Calculated properties

CsLiCl$_{2}$ (space group P4/nmm), partner: Li(001) by r2SCAN → r2SCAN work of adhesion to Li(001) 0.14 J m-2, ratio of work of adhesion to work of cohesion for the interface with Li(001) (DFT-r2SCAN) 0.15, r2SCAN interface energy with Li(001) 0.42 J m-2